- GeSiS4 in I-4: r2SCAN meta-GGA directionally averaged hole effective mass (harmonic mean) 1.214 m_e
- ordered Hf0.5Zr0.5O2 in Pc, No. 7, (010) facet, 5.2 Å film: PBE0@PBE calculated E_g 6.54 eV
- CuO, sheet: PBE+D2 vacuum work function 4.71 eV
- WMoO6 in Pmc21: rev-vdW-DF2 average volume per atom 12.7 Å³ per atom
- BrMg2P in R3m, No. 160, (11-20) facet, 12.7 Å film: PBE+D3 valence band maximum below the vacuum level 5.37 eV
- PtS6Sn2 in P-3m1, No. 164, neutral Sn-on-Pt antisite defect, 36-atom cell, from the pure elements: SCAN (remark: doubtful: it includes the strain energy of another functional's geometry) formation energy E_f 0.25 eV
- Se2Te2TiV in Pm, No. 6: PBE+D3(BJ) enthalpy of formation -0.70 eV per atom
- FeLiP in P4/nmm, No. 129: WC N(E) within ~0.2 eV of E_F 0.512 states/eV per atom
- AsGeSe in Pnna, No. 52, sheet, 1 layer: r²SCAN+D3(BJ) electron affinity 3.67 eV
- N5Sc4Y in C2/m, No. 12, (100) facet, 14.1 Å film: DFT (PBE) electron affinity 3.50 eV
- TiGeSi in P21/c: DFT (PBEsol) a-axis lattice constant 6.013 Å, lattice parameter b 4.878 Å, unit-cell parameter c 6.005 Å, density ρ 5.606 g/cm³, mean nearest-neighbour (NN) spacing 2.537 Å, angle between the a and c axes of the conventional cell 91.74 degrees
- 2H-CSi, neutral Si vacancy, under +1.5% of biaxial strain in the (0001) plane, 36-atom cell, C-rich: DFT (PBE) formation energy E_f 6.91 eV